We ran PBE on MgSnS2 (P4mm) and found that its hole effective mass (harmonic mean over directions) is 0.742 m0.